DFT results

We ran r2SCAN+rVV10 on stannous selenide (Fmm2, orthorhombic) (under an applied pressure of 3 GPa) and found that its density of states within about 0.2 eV of the Fermi level is 0.160 states/eV per atom and its mean Fermi velocity is 5.837 10⁵ m/s.

We ran r2SCAN+SOC on WHfSi₂ (P2₁/m, monoclinic) and found that its density of states within about 0.2 eV of the Fermi level is 0.279 states/eV per atom.

When δ-tungsten mononitride (P6̄m2, hexagonal) is calculated with rMS-RPBEl, the density of states within about 0.2 eV of the Fermi level is 0.498 states/eV per atom and the mean Fermi velocity is 7.345 10⁵ m/s.

We ran WC on C11b Ti₂Pd (+0.75% biaxial strain parallel to (110)) and found that its density of states within about 0.2 eV of the Fermi level is 0.658 states/eV per atom and its mean Fermi velocity is 3.973 10⁵ m/s.

When VCu₂Al (Fm3̄m, cubic) is calculated with r2SCAN, the density of states within about 0.2 eV of the Fermi level is 0.781 states/eV per atom, the mean Fermi velocity is 2.420 10⁵ m/s, the spin polarisation near the Fermi level is 62.97 % and the largest spin moment on one atom is 1.682 μB.

When HfCd (P4/nmm, tetragonal) is calculated with AM05, the density of states within about 0.2 eV of the Fermi level is 0.558 states/eV per atom.

When HfZrB4 (P6/mmm) is calculated with HSE06, the density of states within about 0.2 eV of the Fermi level is 0.076 states/eV per atom.

We ran r2SCAN on NbTi₂Mo₃ (Amm2, orthorhombic) and found that its density of states within about 0.2 eV of the Fermi level is 1.184 states/eV per atom, its Drude plasma energy (mean over directions) is 5.994 eV and its resistivity times mean free path, ρλ (mean over directions) is 6.456 10⁻¹⁶ Ω m².

When hexagonal Ni₃Sn (+0.8% biaxial strain parallel to (101̄0)) is calculated with HSE06, the density of states within about 0.2 eV of the Fermi level is 0.322 states/eV per atom, the energy relative to the unstrained cell is 1.572 meV/atom and the mean in-plane stress, positive in tension is 2.487 GPa.

When NaCl-type scandium monoselenide is calculated with PBEsol, the density of states within about 0.2 eV of the Fermi level is 0.593 states/eV per atom and the mean Fermi velocity is 6.675 10⁵ m/s.

We ran optB88-vdW on NiCoO2 (R-3m) and found that its density of states within about 0.2 eV of the Fermi level is 0.412 states/eV per atom and its mean Fermi velocity is 2.365 10⁵ m/s.

When LiAuTe₂ (P3m1, trigonal) is calculated with r2SCAN, the density of states within about 0.2 eV of the Fermi level is 0.596 states/eV per atom, the mean Fermi velocity is 5.144 10⁵ m/s, the Drude plasma energy (mean over directions) is 3.956 eV, the Drude plasma energy (in the basal plane) is 4.774 eV, the Drude plasma energy (along c) is 1.173 eV and the resistivity times mean free path, ρλ (mean over directions) is 17.87 10⁻¹⁶ Ω m².

We ran PBEsol on Zr2TaNbGe2 (Immm) and found that its density of states within about 0.2 eV of the Fermi level is 0.470 states/eV per atom, its shear modulus (Hill average) is 66.15 GPa, its Young's modulus (Hill average) is 174.4 GPa, its Poisson's ratio (Hill average) is 0.318, its longitudinal speed of sound in a polycrystal is 5.200 km/s and its transverse speed of sound in a polycrystal is 2.686 km/s.

When PtTe2 (P-3m1) (+1.5% shear strain between [1-100] and [11-20]) is calculated with HSEsol, the density of states within about 0.2 eV of the Fermi level is 0.308 states/eV per atom, the mean Fermi velocity is 5.743 10⁵ m/s, the energy relative to the unstrained cell is 1.074 meV/atom and the shear stress is 0.943 GPa.

We ran r2SCAN on B1 zirconium(III) nitride (+2.25% [001]/[110] shear strain) and found that its density of states within about 0.2 eV of the Fermi level is 0.322 states/eV per atom, its mean Fermi velocity is 10.34 10⁵ m/s, its energy relative to the unstrained cell is 2.127 meV/atom and its shear stress is 2.619 GPa.

When PtCu₂Al (P2/m, monoclinic) is calculated with r2SCAN, the density of states within about 0.2 eV of the Fermi level is 0.320 states/eV per atom, the mean Fermi velocity is 6.890 10⁵ m/s, the Drude plasma energy (mean over directions) is 6.298 eV and the resistivity times mean free path, ρλ (mean over directions) is 10.86 10⁻¹⁶ Ω m².

We ran PBEsol+U+SOC on rutile niobium(IV) oxide (lattice parameters set to MoO₂ values) and found that its density of states within about 0.2 eV of the Fermi level is 0.784 states/eV per atom.

When SbRh₃ (Pm3̄m, cubic) (+2.4% (001) biaxial strain, out-of-plane dimension fixed) is calculated with HISS, the density of states within about 0.2 eV of the Fermi level is 0.211 states/eV per atom, the mean Fermi velocity is 5.058 10⁵ m/s, the energy relative to the unstrained cell is 28.02 meV/atom and the mean in-plane stress, positive in tension is 11.98 GPa.

We ran HSE06 on Y2C electride (R-3m) (-1.6% biaxial strain in the (0001) plane) and found that its density of states within about 0.2 eV of the Fermi level is 0.596 states/eV per atom, its mean Fermi velocity is 2.555 10⁵ m/s, its energy relative to the unstrained cell is 7.632 meV/atom and its mean in-plane stress, positive in tension is -3.306 GPa.

We ran PBEsol on TiCrNiAl (F4̄3m, cubic) (uniaxially strained by +1.2% along [001]) and found that its density of states within about 0.2 eV of the Fermi level is 1.463 states/eV per atom, its mean Fermi velocity is 1.228 10⁵ m/s, its spin polarisation near the Fermi level is -77.80 %, its largest spin moment on one atom is 1.036 μB, its energy relative to the unstrained cell is 0.338 meV/atom and its uniaxial stress, positive in tension is 0.799 GPa.

When LaFe₂Ge₂ (I4/mmm, tetragonal) is calculated with HSEsol, the density of states within about 0.2 eV of the Fermi level is 0.305 states/eV per atom.

When CaAg₃Ga₂ (Cmmm, orthorhombic) (+2% biaxial strain parallel to (001)) is calculated with r2SCAN, the density of states within about 0.2 eV of the Fermi level is 0.341 states/eV per atom and the mean in-plane stress, positive in tension is 2.385 GPa.

When La2AgIn3 (P3m1) (at 1.5 GPa) is calculated with r2SCAN+SOC, the density of states within about 0.2 eV of the Fermi level is 0.158 states/eV per atom.

When TaRhPt (P6₃/mmc, hexagonal) (lattice parameters set to TaRhCo values) is calculated with r2SCAN, the density of states within about 0.2 eV of the Fermi level is 0.453 states/eV per atom.